Simulation summary

| Formula | Space group | Case | Method | HSE06 band gap before the G0W0 quasiparticle correction [eV] |
|---|---|---|---|---|
| Cu2ZnO4 | Fd-3m | start: HSE06 | DFT (HSE06) | 1.57 |
| Mg4VO5 | I4/m | start: HSE06 | DFT (HSE06) | 3.24 |